Task: estimate the r²SCAN result for Ag3RuLa4 (space group P4/mmm).
Answer: occupation n_5d per La atom 2.3, centre of gravity of the occupied La 5d states with respect to the Fermi energy -1.82 eV, occupation n_4f per La atom 0.2, centre of gravity of the occupied La 4f states with respect to the Fermi energy -1.49 eV, occupation n_4d per Ru atom 7.4 and centre of gravity of the occupied Ru 4d states with respect to the Fermi energy -1.72 eV

Q: What does r²SCAN give for CuZr4Ge (space group I422)?
A: The occupation n_4d per Zr atom is 3.1, the centre of gravity of the occupied Zr 4d states with respect to the Fermi energy is -1.36 eV, the occupation n_3d per Cu atom is 9.6, the centre of gravity of the occupied Cu 3d states with respect to the Fermi energy is -3.50 eV, the occupation n_4s per Ge atom is 1.3 and the centre of gravity of the occupied Ge 4s states with respect to the Fermi energy is -8.90 eV.

Q: What does r²SCAN give for NpAcRb2O6 (space group Fm-3m)?
A: The occupation n_6d per Np atom is 1.8, the Np 6d-band center vs. VBM (occupied states) is -2.99 eV, the occupation n_5f per Np atom is 3.5, the Np 5f-band center vs. VBM (occupied states) is -1.99 eV, the occupation n_2p per O atom is 4.6 and the O 2p-band center vs. VBM (occupied states) is -1.80 eV.

Task: estimate the r²SCAN result for BiTi4N (space group Cmcm).
Answer: occupation n_2p per N atom 4.1 and centre of gravity of the occupied N 2p states with respect to the Fermi energy -5.69 eV

Task: estimate the r²SCAN result for Ga4Ag4Mg3 (space group C2/m).
Answer: occupation n_4d per Ag atom 9.8, centre of gravity of the occupied Ag 4d states with respect to the Fermi energy -5.55 eV, occupation n_4s per Ga atom 1.4, centre of gravity of the occupied Ga 4s states with respect to the Fermi energy -6.54 eV, occupation n_4p per Ga atom 2.8 and centre of gravity of the occupied Ga 4p states with respect to the Fermi energy -3.29 eV

Task: estimate the r²SCAN+U result for V2BiO6 (space group P-1).
Answer: occupation n_6s per Bi atom 1.8, Bi 6s-band center vs. VBM (occupied states) -9.06 eV, occupation n_6p per Bi atom 1.1, Bi 6p-band center vs. VBM (occupied states) -5.36 eV, occupation n_3d per V atom 2.9 and V 3d-band center vs. VBM (occupied states) -4.53 eV

Task: estimate the r²SCAN+rVV10 result for Rb2Cu2PuSe4 (space group C2/m).
Answer: occupation n_4p per Rb atom 6.0, Rb 4p-band center vs. VBM (occupied states) -11.44 eV, occupation n_3d per Cu atom 9.7, Cu 3d-band center vs. VBM (occupied states) -2.00 eV, occupation n_6d per Pu atom 2.4 and occupation n_5f per Pu atom 5.2

Task: estimate the r²SCAN result for Sn2Co2NbTa (space group Pm).
Answer: occupation n_5d per Ta atom 4.0, Ta 5d-band center vs. VBM (occupied states) -1.88 eV, occupation n_4d per Nb atom 4.3, Nb 4d-band center vs. VBM (occupied states) -1.83 eV, occupation n_3d per Co atom 8.0 and Co 3d-band center vs. VBM (occupied states) -1.42 eV